Computed values

Formula	System	Method	Remark	Result
OH-terminated amorphous SiO$_2$ (4.1 OH nm⁻²)	reaction O-H* + Ru(EtCp)(NC4H4) → O-Ru(NC4H4)* + EtCpH (Ru(EtCp)(NC4H4) = (ethylcyclopentadienyl)(pyrrolyl)ruthenium), supercell area of 1.45 nm²	ωB97M-V//r2SCAN+rVV10	r2SCAN+rVV10 missed its lab check on barriers; a lower path may exist; one patch of a glass that a learned potential made; the adsorbed and transition states count from slightly different forms of the surface; the reference surface relaxed to a lower form; the slab has a lower form	activation barrier (from the adsorbed state) 2.08 eV
Si(100)-(2×1), with one H on each dimer atom	etch step (*Si)2(*SiH)GeF + HF(g) → (*Si)(*SiH)GeF2 + *SiH (HF breaking the Ge-Si back bond; Ge in place of the reacting Si atom), 1.18 nm² cell	HSE06-D3(BJ)//r2SCAN+rVV10	r2SCAN+rVV10 missed its lab check on barriers	activation barrier (from the adsorbed state) 2.01 eV; transition-state energy (relative to the separated reactants) 1.53 eV; reverse barrier 1.36 eV